Calculated properties

## Cl substituting for W at the coincidence interface of tetragonal WSi2(110) with Ta-terminated WC-type TaN(0001), one solute atom per 0.71 nm², matched at 4:9 surface cells, rotated by 0.2°, TaN strained by 3.1% and 2.3%
r2SCAN results
remark: this method missed its lab check; an idealized interface, with no sites tried inside the TaN; the host has moments that may be an artifact; the conductor would break within itself first
solute-induced change in the work of separation per solute atom in the Rice-Wang model, solute on the TaN side after fracture (negative = embrittling): -5.22 eV
areal change in work of separation caused by the solute (negative if embrittling), solute on the TaN fracture surface: -1.18 J m⁻²

## aqueous [Ru(C5H5N)(H2O)5]³⁺, octahedral, doublet, ligand bound by 1 ring N; ligand, in any protonation state: pyridine
B3LYP-D4/C-PCM with no outer waters results
oxygen–hydrogen bond length for the most positive hydrogen: 0.975 Å
E_ZPE: 583.9 kJ/mol
coordination number of Ru: 6

## one Au adatom on freestanding perfect 1H-WSe2 monolayer with the in-plane lattice expanded by 6% biaxially, adsorption geometry, 81-atom sheet under periodic boundary conditions
HSE06+rVV10 on r2SCAN+rVV10 geometries results
HOMO energy relative to the vacuum level on the atom's side: -5.09 eV
bottom empty electronic level, measured from the vacuum level on the side where the atom sits: -4.51 eV

## the gas-phase reaction AlH(CH3)I → Al(CH3)I + H
optB88-vdW//PBE0-D3(BJ) results
remark: not checked against measurements
molar reaction enthalpy at 298 K: 333.8 kJ/mol

## diamond (C), interstitial boron atom, net charge -1 e
HSE06 results
remark: from a small supercell, whose images affect the defect strongly
on-site spring constant k_min of boron in the most compliant direction: 37.1 eV/Å²
B self-force constant in the principal direction of intermediate stiffness: 39.0 eV/Å²
maximum principal value of the onsite force-constant tensor Φii of the boron atom: 42.1 eV/Å²

## reaction Ti(CH3C(CH3)O)* → Ti* + CH3C(CH3)O* on Si-terminated C49-TiSi2(021) (axes a < c < b)
r2SCAN+rVV10//rev-vdW-DF2 results
remark: this method puts whole depositions too far uphill; the surface itself rearranges
surface reaction energy ΔE, each adsorbate in its own cell: 0.75 eV

## thermally activated (plasma-free) ALD of NbSi2 on NbSi2(10-12) with Si termination, half-cycles in the order Nb(CH3O)5, SiH4, doses: 10 Pa for 2 s then 100 Pa for 10 s, with 5 s purges
a mean-field microkinetic model on rev-vdW-DF2 (worse than guessing on published processes) results
remark: this model missed its lab check; growth from the precursor alone may be false; the model has no sink for the precursor's carbon, so any that stays limits growth; saturation is unsure, as dense layers rebuild the surface; no growth of NbSi2, with solid C favoured; that may be false, as this functional puts deposition too far uphill; not yet steady
net Nb GPC at 300 °C: 0.00 atoms/nm²
net Si GPC at 300 °C: 0.0076 atoms/nm²

## gas-phase reaction Ti(C5Me5)Et3 → Ti(C5Me5)HEt2 + C2H4
ωB97M(2)//PBE0-D3(BJ) results
remark: not checked against measurements
enthalpy change of the reaction at 298 K: 98.6 kJ/mol

## SiOCH model surface of methylated a-SiO2 (2.8 Si-CH3/nm², 1.4 OH/nm²), reaction Mo(C6H6)2 → Mo(C6H6)* + C6H6, 1.45 nm² slab cell, gas phase at 10 Pa
transition-state theory on ωB97M-V//r2SCAN+rVV10 results
remark: r2SCAN+rVV10 missed its lab check on sticking probabilities; a lower path may exist; an upper limit; from a constrained structure, not a true saddle; one patch of a glass that a learned potential made; the slab may have a lower form; with estimated vibrations
common logarithm of the forward reaction rate coefficient (per second, from the adsorbed state) at 250 °C: -2.4

## gas-phase reaction Hhfac → CF3C(OH)CHCO + CF3, Hhfac: hexafluoroacetylacetone (enol), hfac: hexafluoroacetylacetonate
r2SCAN+rVV10//PBE0-D3(BJ) results
remark: not checked against measurements
molar reaction enthalpy at 298 K: 350.8 kJ/mol

## wurtzite AlN [P63mc], Ca on Al's site, net spin 1 μB at charge 0 and 0 μB at charge -1
DD-r2SCAN results
remark: from an extrapolated curve; such barriers missed their lab check, and real ones can be far lower
classical barrier for hole capture at charge state -1 (configuration-coordinate diagram): 0.21 eV

## amorphous InGaZnO4 with 6.9 OH per nm², surface O atom (bonded to H, In and Zn; donating an H bond to O; 0.5 Å below the surface's top heavy atom)
r2SCAN ΔSCF on r2SCAN+rVV10 geometries results
remark: its lab check passed, but had no case like this; one small patch, and a learned potential made the glass; the surface is metastable, as it has a lower form
O 1s CEBE (vs. vacuum, calibrated to one measured line): 535.83 eV
XPS chemical shift of O 1s from the substrate component: 1.29 eV
O 1s XPS shift due to initial-state effects, measured from the substrate's own peak: 0.19 eV
final-state contribution to the O 1s core-level shift relative to the substrate peak: 1.10 eV

## non-crystalline In–Ga–Zn oxide with [In]:[Ga]:[Zn] = 2:1:2, O atom (bonded to 3 In and 1 Zn; to 2 In and 1 Zn without the defect; 2.61 Å from the defect) at interstitial H (charge -1; as H on metal; nearest metals In at 1.8 Å, Zn at 1.8 Å, In at 3.0 Å, Zn at 3.1 Å and Zn at 3.2 Å)
r2SCAN results
remark: such values missed their lab check; a learned potential made the glass; usually not the lowest form at this charge; the sign means little, as η is near 1
electric quadrupole coupling constant C_Q of the O-17 nucleus: 2.42 MHz
electric field gradient asymmetry parameter: 0.91

## reaction Me-amd* + HI* → HMe-amd* + I* on Cu(111), HMe-amd: N,N'-dimethylacetamidine, Me-amd: N,N'-dimethylacetamidinate
r2SCAN+rVV10//rev-vdW-DF2 results
remark: not checked against measurements
surface reaction energy ΔE, each adsorbate in its own cell: -1.74 eV

## the second transition state in the aqueous cleavage of the Si-N bond of Si(NH2)3-NHSiH3 (a cluster model of silicon nitride) by water (helped by H3PO4), 3 further explicit waters, etchant at 1 mol/L, associative path; at this point: H transfer
ωB97M-V/SMD//B3LYP-D4 results
WBI of the Si–N bond to the leaving group: 0.76
IAO-derived charge of the silicon center: 1.72 e
IAO partial charge of the leaving nitrogen atom: -1.18 e

## a free-standing (101) film of 8 cation layers cut from polar orthorhombic (Pca21) HfO2, polar axis c, with 4 H2O taken up on each face per 36 Å² cell
LDA on r2SCAN+rVV10 geometries results
remark: not checked against measurements
bulk energy of the parent phase with respect to monoclinic P21/c bulk: 48.6 meV per cation

## wurtzite OZn, nitrogen-on-oxygen substitution adjacent to a nitrogen-on-oxygen substitution, charge +1, spin 1/2, about C1 symmetry, nucleus: N with 1 N at 1.18 Å and 2 Zn at 2.10 to 2.16 Å, part of the defect and with the most spin
HSE06 results
remark: this charge is never the stable one
isotropic ¹⁴N hfcc: 10.5 MHz
b(¹⁴N) in A∥ = a + 2b: 25.6 MHz
¹⁴N quadrupole coupling constant e²qQ/h: 5.02 MHz
asymmetry parameter η: 0.05
N↑ − N↓ in the atom's Voronoi cell: 0.443 electrons
PAW-sphere s spin population of the atom: 0.009 electrons

## 180° domain boundary on (10-10) in wurtzite Ga0.685Sc0.315N, IDB* zigzag inversion boundary, a single random decoration of 216 lattice sites
r2SCAN on r2SCAN+rVV10 geometries results
remark: not checked against measurements
wall energy: 206 mJ/m²
average domain wall migration barrier per unit area for a one-step advance of a flat wall: 344 mJ/m²

## H atom transfer from adsorbed RuHCl3 to the Al-terminated RuAl(100) surface, leaving RuCl3*
rev-vdW-DF2 results
remark: this method puts whole depositions too far uphill; a bond is so stretched that an adsorbate may be little more than its pieces
surface reaction energy ΔE, each adsorbate in its own cell: 0.80 eV

## interstitial H near the interface of nitrided SiO2 on 4H-SiC(11-20), 1.5 Å into the 4H-SiC from interface 2, bonded to 1 N at charge +1, bonded to 2 Si at charge -1
HISS results
remark: one site in one model; shallow levels aren't counted; its depth differs with its charge
q(EF = E_VBM), 4H-SiC: 1 e
most stable charge state when EF lies at the CBM of 4H-SiC: -1 e

## gas-phase dissociative electron attachment e⁻ + styrene → C8H7 (SMILES [CH]=Cc1ccccc1) + H⁻
r2SCAN-D4//ωB97X-D3(BJ) results
remark: not checked against measurements
0 K thermochemical limit for the reaction: 3.82 eV

## a regular O atom near the interface of amorphous SiO2 on amorphous InGaZnO4, 4.2 Å into the amorphous InGaZnO4 from interface 1, total charge +1, reaction: O-H → H on another O, sought towards the channel's middle
r2SCAN results
remark: one path at one site in one model; the reactants have a lower arrangement; not checked against measurements
activation barrier in the forward direction: 0.31 eV
reaction energy, ΔE: 0.00 eV

## F at the (11-21)[1-100] symmetric tilt grain boundary in hcp Ru, one solute atom per 0.84 nm²
RPBE results
remark: the same calculation in r2SCAN missed its lab check
E_seg at the most favorable segregation site, relative to a substitutional site in bulk Ru (negative if bound): -1.06 eV

## gas-phase dissociative ionization e⁻ + SiCl3(OtBu) → SiCl3 + OtBu⁺ (rearranged) + 2 e⁻
r2SCAN-D4//ωB97X-D3(BJ) results
remark: not checked against measurements
0 K thermochemical limit for the reaction: 10.68 eV